Simulation summary

| formula | symmetry | case | theory | remark | result |
|---|---|---|---|---|---|
| post-reaction complex for the gas-phase ligand metathesis RhCl3 + AlH3 → RhHCl2 + AlH2Cl | - | singlet | PBE0-D3(BJ)//ωB97X-D3(BJ) | not checked against measurements; a ground state's spin is unsure | enthalpy relative to the separated reactants at 298 K -463.1 kJ mol⁻¹ |
| freestanding ZrO$_2$ membrane with (100) faces and 3 cation layers, derived from the antipolar orthorhombic Pbca polymorph | - | clean slab, indexed to a 10.1 × 5.3 × 5.1 Å bulk cell | r2SCAN+rVV10 | not checked against measurements; it may have no barrier to the lower form; only metastable | mean cation q$_{Bader}$ (cation layer 1 from the higher-E$_{vac}$ face) 2.57 e; mean cation q$_{Bader}$ (cation layer 2 from the higher-E$_{vac}$ face) 2.66 e; mean cation q$_{Bader}$ (cation layer 3 from the higher-E$_{vac}$ face) 2.58 e |
| the transition state in the aqueous cleavage of the Y-O bond of Y(OH)2(H2O)-OSi(OH)3 (a cluster model of a silicate of Y) by OH⁻ | - | 3 further explicit waters, etchant at 1 mol/L, hydrolysis; at this point: Y-O breaks | B3LYP-D4/C-PCM | - | d(Y–O) for the bond to the leaving group 3.190 Å; unsigned wavenumber of the imaginary mode 85 1/cm |
| polar orthorhombic HfO$_2$ with Si substituting for 6.25% of the cations | - | (111)-oriented film at 0% epitaxial strain, biaxial, one Hf$_{30}$Si$_2$O$_{64}$ special quasirandom structure, uniform switching in which polar layers become spacers and vice versa | HSE06 on r2SCAN+rVV10 geometries | another path to the same state is lower | calculated bandgap energy (at the transition state) 6.5 eV |
| cubic boron monoarsenide | - | N at an interstitial site (N$_\text{i}$), q = -1, without phonon-carrier scattering | PBEsol (partly with r2SCAN force constants) + T-matrix and Boltzmann transport | the same calculation in r2SCAN missed its lab check on dopants that give free carriers; from a small supercell, whose images affect the defect strongly; rough, as an atom is too loosely held to be harmonic; rough, as it relaxed to another structure than r2SCAN's; that move may be an artifact of one k-point; rough, as its distortion may be an artifact of one k-point | threshold defect concentration (10% decrease in lattice thermal conductivity κ$_{lat}$, 300 K) 9.7e+17 per cm³; threshold defect concentration (50% decrease in lattice thermal conductivity κ$_{lat}$, 300 K) 1e+19 per cm³ |
| amorphous indium gallium oxide with an atomic In:Ga ratio of 1:5 | - | Ga atom (neighbours O at 1.85, 1.85, 1.89 and 2.19 Å; H at 1.69 Å; nearest metal Ga at 2.96 Å; 1.69 Å from the defect) at an O vacancy holding one H (charge 0; as H on metal; the missing O was bonded to 3 Ga; nearest metals Ga at 1.9 Å, Ga at 1.9 Å, Ga at 2.0 Å, Ga at 3.1 Å and Ga at 3.6 Å) | HSE06 on r2SCAN geometries | a learned potential made the glass; this form is never the stable one in HSE06 | atomic s spin population ρ$_s$ in the PAW sphere 0.008 electrons; on-site p spin magnetisation within the PAW radius 0.010 electrons; on-site d spin population (PAW sphere) 0.004 electrons |
| bare TiN(100) slab | - | reaction MoCl5 → MoCl4* + Cl* at a full inhibitor layer of HCOOH (bound by HCOOH → CHO2* + ½ H2; 5.6 per nm²), supercell area of 1.78 nm² | optB88-vdW//r2SCAN+rVV10 | not checked against measurements; a product has no bond to the surface, and might desorb | ΔE$_r$ for forming the adsorbed products from the non-interacting reactants 0.36 eV |
| B1 hafnium(III) nitride | - | (111) surface orientation, in-plane transport direction orthogonal to [10-1], no grain boundaries, purely diffuse surface scattering | r2SCAN + a Boltzmann size-effect model | not checked against measurements; its bulk resistivity comes from a calculation that missed its lab check | thin-film resistivity at 295 K and 5 nm thickness 22.3 uOhm cm; thin-film resistivity at 295 K and 10 nm thickness 18.6 uOhm cm; thin-film resistivity at 295 K and 20 nm thickness 16.8 uOhm cm |
| amorphous InGaZnO4 of low density (5.24 g/cm³) | - | O atom (bonded to 3 In and 1 Ga; 3.57 Å from the defect) at interstitial H (charge -1; as a hydroxyl; nearest metals Ga at 2.5 Å, In at 2.6 Å, In at 2.8 Å, In at 2.8 Å and In at 3.1 Å) | HSE06 on r2SCAN geometries | such values missed their lab check; a learned potential made the glass; metals trap two of the electrons, and in HSE06 such forms are almost never as stable as charge +1 | C_Q (e²qQ/h) of ¹⁷O 2.62 MHz |
| unsupported c-HfO$_2$(111) film (P-43m, 5 cation layers) | - | 2 O replaced by NH on each surface per 44 Å² cell | r2SCAN on r2SCAN+rVV10 geometries | not checked against measurements | bulk energy difference ΔE, parent phase minus monoclinic (P21/c) phase 176.4 meV per cation |
| germanium-I | - | substitutional Ag impurity (Ag$_\text{Ge}$), spin state with total moment 2 μB for defect charge -1 and 1 μB for defect charge -2 | HISS | the spin is unsure; such values missed their lab check | emission FWHM at 0 K for electron capture in charge state -1 0.08 eV; emission linewidth at 0 K for hole capture by the -2 charge state 0.06 eV |
| gaseous Al(iPr)⁺ | - | doublet, cation of: isopropylaluminium | ωB97X-D3(BJ) | - | center-to-ligand Al-C separation 2.117 Å |
| self-diffusion within the plane of the (11-23)[1-100] symmetric tilt grain boundary of Ru (hcp) | - | - | RPBE | the same calculation in r2SCAN missed its lab check | E$_m$(V_Ru) along [1-100] 0.93 eV; E$_m$(V_Ru) along [11-2-2] 1.02 eV; migration energy of the Ru self-interstitial atom (SIA) in the [1-100] direction 0.66 eV; migration energy of the Ru self-interstitial atom (SIA) in the [11-2-2] direction 0.66 eV |
| initially bare Mo(110), after adsorbing 14.3 S per nm² | - | reaction S(g) → S(surface), 0.84 nm² cell | r2SCAN+rVV10 | this method missed its lab check; a rebuilt layer, which a real surface needn't reach | mean differential reaction energy over the range from zero to this coverage -5.09 eV |
| Ga$_2$O$_3$ (amorphous) | - | Ga atom (neighbours O at 1.85, 1.86 and 1.88 Å; H at 1.59 Å; nearest metal Ga at 3.03 Å; 1.59 Å from the defect) at an O vacancy holding one H (charge -1; as H on metal; the missing O was bonded to 3 Ga; nearest metals Ga at 1.3 Å, Ga at 1.8 Å, Ga at 2.5 Å, Ga at 3.0 Å and Ga at 3.1 Å) | LAK on r2SCAN geometries | such values missed their lab check; a learned potential made the glass; metals trap two of the electrons, and in HSE06 such forms are almost never as stable as charge +1 | gallium-71 quadrupolar coupling C_Q 21.9 MHz; electric-field-gradient (EFG) asymmetry η 0.37 |
| MgO | Fm-3m | Ti on Mg's site, in its lowest form at each charge | r²SCAN | not checked against measurements | (2+/+) double donor level above the valence band 2.60 eV; ∂(ε(+2/+1) − E$_{VBM}$)/∂P -6 meV/GPa; pressure coefficient of the (+2/+1) transition level relative to the conduction band, as depth below the CBM 68 meV/GPa |
| amorphous SiO$_2$ with 4.1 OH groups per square nanometer | - | reaction O-H* + (O)2AlMe* → (O)3Al* + CH4 (later ligand exchange; following O-H* + AlMe3 → O-AlMe2* + CH4 and then O-H* + O-AlMe2* → (O)2AlMe* + CH4; the grafted Al is bonded to two O and one OH of the surface), surface supercell of 1.45 nm² | r2SCAN+rVV10 | this method missed its lab check on barriers; one patch of a glass that a learned potential made | activation energy 0.98 eV |
| tetraboron carbide (B$_4$C) | Cm, No. 8 | Cr at an interstitial site (Cr$_\text{i}$) | HSE06 | a lower state may be missing; a charge may not be stable; this method missed its lab check | highest stable defect charge state 3 e |
| gaseous BCl2(SMe) | - | - | PBE0-D3(BJ) | - | distance from the central B to the ligand Cl atom 1.750 Å; distance from the central B to the ligand S atom 1.776 Å; partial charge on the central B from IAO population analysis 0.02 e; central-atom B charge from Bader charge analysis 1.93 e |
| O interstitial in amorphous In-Ga-Zn-O (In:Ga:Zn = 5:1:6) | - | peroxo site, q = 0 geometry: d(O–Ga) = 1.88 Å, d(O–Zn) = 1.98 Å, d(O′–Zn) = 1.98 and 2.01 Å | HSE06 (relaxed in HSE06) | a learned potential made the glass; not checked against measurements, and a related check on crystals missed; the RPA puts such levels lower in energy; one site in one model; includes a lasting rearrangement of the glass | (0/2−) transition level below the conduction band 0.68 eV |
| anatase TiO2 | I41/amd | F on O's site, charge +1, atom: Ti with 5 O at 1.87 to 1.94 Å and 1 F at 2.20 Å, 2.2 Å from the defect | r2SCAN ΔSCF | such values missed their lab check, which had only other elements | ΔE$_B$(Ti 2p) relative to the perfect crystal 0.18 eV; initial-state contribution to the Ti 2p core-level shift relative to the perfect crystal 0.16 eV; screening contribution to the Ti 2p binding-energy shift with respect to the pristine crystal 0.02 eV |
| La$_3$Os | Pnma, No. 62 | r2SCAN-optimized geometry with lattice parameters c < a < b | PBEsol + Boltzmann transport with a constant mean free path | the same calculation in r2SCAN missed its lab check | Hall carrier concentration n$_H$ at 295 K (from the magnitude of the mean R$_H$) 1.03 ×10²² cm⁻³; 295 K Hall mobility per nm of MFP 1.99 cm² V⁻¹ s⁻¹ |
| amorphous Si$_3$N$_4$ with 4.3 NH$_2$ and 4.3 NH per 100 Å² of surface | - | reaction N-H* + Hf(OtBu)4 → N-Hf(OtBu)3* + tBuOH (Hf(OtBu)4 = tetrakis(tert-butoxo)hafnium) at a full inhibitor layer of acetic acid (bound by AcOH + NH2* → C2H3O2* + NH3; 4.3 per nm²), less one molecule per cell,, supercell area of 1.16 nm² | r2SCAN+rVV10 | not checked against measurements; its edge-sharing tetrahedra may be unusually reactive; one patch of a glass that a learned potential made; the slab has a lower form | E$_{TS}$ − E(separated reactants) 0.89 eV; ΔE$_{TS}$, inhibited minus uninhibited surface, each at its best site 1.87 eV; ΔE$_r$ for forming the adsorbed products from the non-interacting reactants 0.74 eV; overall energy change of reaction from isolated reactants to isolated products 0.61 eV |
| non-crystalline In–Ga–Zn oxide with [In]:[Ga]:[Zn] = 2:1:1 | - | In atom (bonded to 5 O; to 6 O without the defect; 2.39 Å from the defect) at an O vacancy (charge 0; the missing O was bonded to 2 In, 1 Ga and 1 Zn; nearest metals Zn at 1.4 Å, In at 2.3 Å, In at 2.4 Å, Ga at 2.4 Å and Zn at 3.5 Å) | HSE06 on r2SCAN geometries | such values missed their lab check, which had only other elements; a learned potential made the glass; it may ionize in a larger cell | C_Q(¹¹⁵In) 160 MHz |
| cleavage of the Zn–O bond of the Zn(OH)(H$_2$O)$_2$–OZn(OH)(H$_2$O)$_2$ cluster by HF in aqueous solution (model of In, Ga, Zn or Sn oxide, e.g. IGZO or ITO) | - | 1 M etchant, 3 more waters treated explicitly, bond from the metal to the incoming group forms first | ωB97M-V/SMD//B3LYP-D4 | this method missed its lab check; the metal has fewer neighbors than in many solids, so may react far more easily than its film; the metal may hold too few waters; ωB97M-V's barriers on metals are below measured ones; forms with a further bridge, which can be much lower, were left out | maximum Gibbs energy rise from the reactants or any minimum to a later transition state at 25 °C 31.0 kJ mol⁻¹; log₁₀(k$_{TST}$/s⁻¹) per bond (25 °C, [etchant] = 1 M) 7.4 |
| P-for-Si substitution at the β-Si$_3$N$_4$(0001)/Si-terminated CoSi$_2$(111) CSL interface | - | lowest-energy site, one solute atom per 0.49 nm², 4:1 surface unit cell match, twist angle 0°, Si$_3$N$_4$ strain -1.2% and -1.2% | r²SCAN | an idealized interface, with no sites tried inside the Si3N4 | minimum P-Co distance from the solute 2.24 Å; minimum P-Si distance from the solute 2.73 Å; Q$_{Bader}$(P solute) -0.38 e; P solute Voronoi volume 13.9 Å^3 |
| rock salt tin monophosphide | - | - | r²SCAN | not checked against measurements | electron-phonon mass enhancement parameter λ 0.561; electron–phonon transport coupling parameter 0.650; logarithmically averaged phonon energy ħω_log 19.5 meV |
| F atom elimination from C$_5$F$_{10}$O upon gas-phase electron capture to leave the CF$_3$C(O)C(CF$_3$)$_2$⁻ anion | - | parent molecule: perfluoro(3-methyl-2-butanone) | ωB97M-V//ωB97X-D3(BJ) | not checked against measurements | thermochemical onset at 0 K 0.34 eV |
| CaF2 | Fm-3m | P on Ca's site | DD-RSH-CAM | this charge state isn't settled | r$_{min}$(P–F), charge state q = -2 1.71 Å; displacement of P from the lattice site in charge state -2 1.07 Å; r$_{min}$(P–Ca), charge state q = -4 2.66 Å; displacement of P from the lattice site in charge state -4 1.34 Å; r$_{min}$(P–Ca), charge state q = -5 2.79 Å; displacement of P from the lattice site in charge state -5 1.29 Å |
| Cu(iPr-amd) adsorbed on Al-terminated θ-CuAl2(001) precovered with 3.8 CH3 per nm² | - | 1.83 nm² cell, iPr-amd: N,N'-diisopropylacetamidinate | r2SCAN+rVV10//rev-vdW-DF2 | the same calculation in rev-vdW-DF2 missed its lab check on clean surfaces; the surface itself rearranges; the layer rearranges into a lower form than its reference; the search may have missed a lower arrangement of the layer | adsorption energy ΔE$_{ads}$ (exothermic negative) -5.03 eV; change in adsorption energy relative to the clean surface (positive = weaker binding) -0.35 eV |
| the aqueous cleavage of the Si-N bond of Si(NH2)F2-NHSiH3 (a cluster model of silicon nitride) by OH⁻ | - | 3 further explicit waters, etchant at 1 mol/L, associative path | ωB97M-V/C-PCM//B3LYP-D4 | this method missed its lab check; the change with temperature is unreliable; ωB97M-V's Si-N barriers are far below those from measured etch rates | log₁₀(k$_{TST}$/s⁻¹) per bond (80 °C, [etchant] = 1 M) 5.1 |
| amorphous hydrogenated silicon carbonitride (a-SiCN:H) containing 21 at.% hydrogen (Si$_{46}$N$_{32}$C$_{26}$H$_{28}$ model) | - | one H2 molecule, at rest in the deepest energy well of a single cell, centered 2.16 Å from the closest atom of the undisturbed matrix, with a closest H–H contact of 2.15 Å | r2SCAN+rVV10 | the glass is a bond-switching model; for the intact gas, which may also react with the glass | net Bader charge on the molecule -0.01 e; intramolecular bond length 0.751 Å; maximum host-atom displacement 0.02 Å; E$_{strain}$ (glass) 0.00 eV |